Within PBEsol + Boltzmann transport with a constant mean free path, LiRhSn4 [I4/mcm, tetragonal] (r²SCAN geometry) (remark: the same calculation in r2SCAN missed its lab check; a component's sign depends on the scattering that is assumed; may not be converged; so anisotropic that a polycrystal's value can lie far from the mean) is found to have an ordinary low-field Hall coefficient R_H for B ∥ a at 295 K (negative for electrons) of -0.516 ×10⁻¹⁰ m³/C, a weak-field ordinary Hall constant at 295 K for a c-axis field (positive if hole-like) of 16.4 ×10⁻¹⁰ m³/C and an ordinary R_H at 295 K (low-field limit, directional average, negative if electron-like) of 5.12 ×10⁻¹⁰ m³/C.

Within binary-encounter-Bethe (BEB) theory on Hartree-Fock orbitals with an ωB97M-V threshold, gaseous Zr(OMe) (name: methoxozirconium) (remark: not checked against measurements; Hartree-Fock's electronic state may differ from DFT's) is found to have an electron-impact TICS at 8 eV of 1.26 Å², an electron-impact TICS at 10 eV of 2.57 Å², an electron-impact TICS at 12 eV of 3.64 Å², an electron-impact TICS at 15 eV of 4.99 Å², an electron-impact TICS at 20 eV of 6.78 Å² and an electron-impact TICS at 30 eV of 8.93 Å².

a single Cu adatom on Cu(110) under 1.5% of biaxial tension was studied in transition-state theory on r2SCAN+rVV10 (remark: not checked against measurements), where its per-path rate constant for hopping in the lowest-barrier direction at 25 °C equals 2.5e+07 s⁻¹, its per-path rate constant for hopping in the lowest-barrier direction at 100 °C equals 2.5e+08 s⁻¹, its per-path rate constant for hopping in the lowest-barrier direction at 250 °C equals 3.4e+09 s⁻¹ and its per-path rate constant for hopping in the lowest-barrier direction at 400 °C equals 1.5e+10 s⁻¹.

A pair made of a Sn-for-Hf substitution and a vacant Hf site in monoclinic hafnium oxide [P21/c, monoclinic] (in the lowest-energy configuration along its migration path) was studied in r²SCAN (remark: a rival form or path lies close; not checked against measurements), where its lowest principal value of the force dipole tensor at defect charge q = -4, Fermi level at the top of the valence band (positive when it dilates the crystal) equals 5.8 eV, its intermediate principal component of the defect elastic dipole in charge state -4, Fermi energy at the valence-band maximum, positive for a defect that expands the host equals 9.2 eV and its largest principal value of the elastic dipole tensor in charge state -4 with the Fermi level at the VBM (positive for lattice expansion) equals 23.9 eV.

Within GGA-PBEsol, N diffusing along the Σ11 (113)[1-10] STGB of fcc Rh (remark: the same calculation in r2SCAN missed its lab check) is found to have an energy of substitutional N relative to the lowest-energy N configuration there of 1.22 eV and an energy penalty for interstitial occupancy by N relative to its most stable state there of 0.00 eV.

the reaction SiBr2I2* → SiBrI2* + Br* on Si-terminated C54-TiSi2(111) was studied in r2SCAN+rVV10//rev-vdW-DF2 (remark: the same calculation in rev-vdW-DF2 missed its lab check; the path may rise further; only an estimate, as no saddle converged; further bonds break past the saddle), where its forward activation barrier from the adsorbed reactant equals 0.55 eV and its transition-state energy referenced to the vapor-phase reactant equals -0.09 eV.

Within ωB97M-V//ωB97X-D3(BJ), the gas-phase dissociative electron attachment e⁻ + GeCl3(NMe2) → GeCl2(NMe2)⁻ + Cl (remark: not checked against measurements) is found to have a thermochemical reaction threshold ΔE(0 K) of 0.68 eV.

Within r²SCAN, randomly deposited and annealed fluorine on BCC W(110) (surface density 7.9 atoms/nm²) (mean value from 2 model surfaces, 114 Å² per periodic surface cell) (remark: not checked against measurements) is found to have a k∥-conserving fraction of electron reflection of 0.55 and an electron interband reflection coefficient of 0.27.

Within r2SCAN+rVV10, a surface Mo atom (bonded to O and 10 Mo, and to Cl of the adsorbate; 1.1 Å below the adsorbate-free surface's top heavy atom; one of 2 alike) beside adsorbed atomic Cl on Mo(110)-(2×1)-O (θ = 1/2, 3-fold hollow sites) (θ = 0.89 nm⁻²) is found to have a d(Mo–O) of 2.07 Å, a shortest Mo–Mo bond of 2.61 Å, a longest Mo–Mo bond length of 3.22 Å and a Mo–Cl bond length to the adsorbate of 2.65 Å.

Within r²SCAN, polar orthorhombic Hf0.5Zr0.5O2 with Ce substituting for 6.25% of the cations (zero stress, single Hf15Zr15Ce2O64 SQS, single domain, axis 1 ∥ long axis, axis 3 ∥ P (fluorite reference)) (remark: not checked against measurements) is found to have an elastic stiffness coefficient c44 (Voigt notation) of 88 GPa, an elastic stiffness coefficient c55 (Voigt notation) of 83 GPa and an elastic stiffness coefficient c66 (Voigt notation) of 121 GPa.

the reaction HN(CH3)2* → CH3NHCH2* + H* on Ru(10-11) was studied in rev-vdW-DF2 (remark: this method missed its lab check), where its forward activation barrier from the adsorbed reactant equals 0.54 eV and its transition-state energy referenced to the vapor-phase reactant equals -0.97 eV.

CH3C(CH)OH adsorbed on Co/Si-terminated CoSi2(110) was studied in optB88-vdW//rev-vdW-DF2 (remark: the same calculation in rev-vdW-DF2 missed its lab check), where its formation energy (gas-phase references: CH4, H2O, H2) equals 2.46 eV.